PET-OMAD-S (machine-learned potential) predicts that cubic Ti3SnC (Pm-3m, #221) has a longitudinal speed of sound in a polycrystal of 6.172 km/s, a transverse speed of sound in a polycrystal of 3.238 km/s and an elastic Debye temperature of 439.6 K.
DFT-PBEsol predicts that CrAgSe4 (P2/m) has a longitudinal speed of sound in a polycrystal of 3.507 km/s, a transverse speed of sound in a polycrystal of 2.008 km/s and an elastic Debye temperature of 240.4 K.
DFT-PBEsol predicts that tetragonal Pd4S3O (I-42m, #121) has a longitudinal speed of sound in a polycrystal of 4.763 km/s, a transverse speed of sound in a polycrystal of 1.791 km/s and an elastic Debye temperature of 237.2 K.
rigid-ion Morse (force field) gives cubic Ca2TiGeO6 (Fm-3m, #225) a longitudinal speed of sound in a polycrystal of 8.789 km/s, a transverse speed of sound in a polycrystal of 5.034 km/s and an elastic Debye temperature of 750.0 K.
PET-MAD-S 1.6 (machine-learned potential) predicts that cubic LiTiRhGe (F-43m, #216) has a longitudinal speed of sound in a polycrystal of 5.410 km/s, a transverse speed of sound in a polycrystal of 2.697 km/s and an elastic Debye temperature of 376.1 K.
DFT-PBEsol predicts that Pd8CuAu (Cmmm) has a longitudinal speed of sound in a polycrystal of 4.558 km/s, a transverse speed of sound in a polycrystal of 1.992 km/s and an elastic Debye temperature of 274.6 K.
DFT-PBEsol predicts that triclinic MgIn2Se2S2 (P1, #1) has a longitudinal speed of sound in a polycrystal of 3.394 km/s, a transverse speed of sound in a polycrystal of 1.883 km/s and an elastic Debye temperature of 209.8 K.
DFT-PBEsol gives monoclinic Au4Te2SeS (Cm, #8) a longitudinal speed of sound in a polycrystal of 2.505 km/s, a transverse speed of sound in a polycrystal of 1.019 km/s and an elastic Debye temperature of 119.1 K.
DFT-PBEsol gives monoclinic Pt2Cu3 (C2/m, #12) a longitudinal speed of sound in a polycrystal of 4.412 km/s, a transverse speed of sound in a polycrystal of 1.961 km/s and an elastic Debye temperature of 280.4 K.
N12 gives orthorhombic Al4P2AsSb (Amm2, #38) a longitudinal speed of sound in a polycrystal of 6.250 km/s, a transverse speed of sound in a polycrystal of 3.554 km/s and an elastic Debye temperature of 417.5 K.
MACE-MPA-0 (machine-learned potential) predicts that cubic HfNi4Au (F-43m, #216) has a longitudinal speed of sound in a polycrystal of 4.986 km/s, a transverse speed of sound in a polycrystal of 2.610 km/s and an elastic Debye temperature of 366.5 K.
DFT-PBEsol gives orthorhombic LaZnSi (Pmmm, #47) a longitudinal speed of sound in a polycrystal of 5.202 km/s, a transverse speed of sound in a polycrystal of 3.154 km/s and an elastic Debye temperature of 372.7 K.
DFT-PBEsol predicts that orthorhombic NbV2CN2 (Amm2, #38) has a longitudinal speed of sound in a polycrystal of 9.341 km/s, a transverse speed of sound in a polycrystal of 5.514 km/s and an elastic Debye temperature of 863.3 K.
DFT-PBEsol predicts that monoclinic NaRuO3 (P21/m, #11) has a longitudinal speed of sound in a polycrystal of 4.891 km/s, a transverse speed of sound in a polycrystal of 2.586 km/s and an elastic Debye temperature of 377.3 K.
HSE06+D3(BJ) gives orthorhombic I4BrF3 (Imm2, #44) a longitudinal speed of sound in a polycrystal of 1.869 km/s, a transverse speed of sound in a polycrystal of 1.016 km/s and an elastic Debye temperature of 108.3 K.
SevenNet-l3i5 (machine-learned potential) gives cubic Rb2AgAlI6 (Fm-3m, #225) a longitudinal speed of sound in a polycrystal of 2.530 km/s, a transverse speed of sound in a polycrystal of 1.254 km/s and an elastic Debye temperature of 122.5 K.